Computed values

formula, symmetry, case, method, remark, result
Ba₃Ca₃As₂P₄, #189, "Sb on the As site, 1-in-6 replacement", MACE-MPA-0 (machine-learned potential), -, substitution energy 0.37 eV
Mg₃Zn₃S₂Te₄, #1, "Bi on the Mg site (next to 2 S and 2 Te), 1-in-9 replacement", LC-ωPBE, -, calculated gap between filled and empty levels 5.456 eV; net spin moment of the cell 1 μB; largest spin moment on one atom 0.336 μB
SrMnSn, #129, "neutral native Sn interstitial, 24-atom supercell, referenced to the pure elements", optPBE-vdW, doubtful: it includes the strain energy of another functional's geometry, formation energy 1.63 eV
Cu, #12, "Pt at a substitutional site (site 1 of 2), 1-in-27 replacement", hybrid DFT (HSE06), -, density of states within about 0.4 eV of the Fermi level 0.203 states/eV per atom
Pd₃In, #194, "(0001) slab, film 20.4 angstroms in thickness", rev-vdW-DF2, doubtful: it includes the strain energy of another functional's geometry, surface energy 1.43 J/m2
Zr₆FeSb₂, #157, "Hf on the Zr site (14-fold site), 1-in-18 replacement", MS-PBEl, -, density of states within about 0.4 eV of the Fermi level 0.951 states/eV per atom
GaAlBi2, I-42d, "(110) surface, 9.0 Å film", DFT (LDA), doubtful: it includes the strain energy of another functional's geometry, surface energy 0.54 J/m2
Ba₂SrRuO₆, #148, -, hybrid DFT (HSE06), not the ground state, largest spin moment on one atom 1.225 μB
MgRh₆SiAs₃, #187, "neutral missing As atom, 33-atom supercell, referenced to the pure elements", DFT (r2SCAN), -, formation energy 2.44 eV
ZnAl₂O₄ spinel, #227, "Pt on the Zn site, 1-in-4 replacement", SevenNet-l3i5 (machine-learned potential), -, substitution energy 6.52 eV
CaCu₂Zn₉, #191, "neutral missing Zn atom (8-fold site), 36-atom supercell, referenced to the pure elements", DFT (LDA), doubtful: it includes the strain energy of another functional's geometry, formation energy 1.56 eV
Ag₅Al₄, #139, "(110) slab, film 12.3 angstroms in thickness", PBEsol+D3(BJ), -, work function 4.52 eV
Ca3La3Pd4, C2, "neutral La vacancy (site 1 of 2), 30-atom cell", v2-sregTM, -, density of states within about 0.4 eV of the Fermi level 0.666 states/eV per atom
SrMg5In2, Immm, "Ge substituting for In, 1 in 6", optB86b-vdW, doubtful: it includes the strain energy of another functional's geometry, substitution energy -0.49 eV
Ti₄Nb₄Mo₄CoCu₃, #215, -, hybrid DFT (HSE06), doubtful: it includes the strain energy of another functional's geometry, energy of mixing from TiNbMoCo and TiNbMoCu in the F-43m structure -35.87 meV/atom
Au4In3Sb, Pmm2, -, hybrid DFT (HSE06), doubtful: it relaxed to a cell whose proportions differ from the given one's by over 8%, calculated band gap 0.00 eV